First-principles data

Crystal, Space group, Method, Remark, Result
BiGaO3, Cmcm, HSE06 hybrid DFT, -, calculated E_g (direct) 3.78 eV
Fe1 Ge1 Pd1 S4 Sn1, Pc, r2SCAN+rVV10, -, calculated E_g (direct) 0.71 eV
B6 F40 Mg3 Si4, P-3, HSE06 hybrid DFT, -, calculated E_g (direct) 10.38 eV
As1 Ba2 F1 O4, C2/m, r2SCAN meta-GGA, -, calculated E_g (direct) 4.48 eV
Cu1 O4 Sc2, P2_12_12_1, r2SCAN meta-GGA, -, calculated E_g (direct) 1.51 eV
Ba5 O23 Re1 Ti8, P1, r2SCAN+U, -, calculated E_g (direct) 0.79 eV
Ba2 Mn4 O11 Sm2, Ibam, HSE06 hybrid DFT, 4f levels left out, calculated E_g (direct) 3.04 eV
BaBiSnF7, P212121, r2SCAN+rVV10, -, calculated E_g (direct) 4.42 eV
Mo1 Pt1 S4, Pm, r2SCAN+rVV10, -, calculated E_g (direct) 0.69 eV
O6 Sb1 Sc1 Ti1, P-31c, r2SCAN+rVV10, -, calculated E_g (direct) 3.32 eV
P2 Si3 Zn1, C2, LAK, -, calculated E_g (direct) 1.04 eV
ScSn2SbS6, Pc, HSE06+D3, -, calculated E_g (direct) 1.59 eV; D_calc 4.46 g cm⁻³